| compound | symmetry | functional | heat of formation [eV atom⁻¹] |
|---|---|---|---|
| trigonal MoN2Ta | P3m1 | GGA-PBEsol | -0.6 |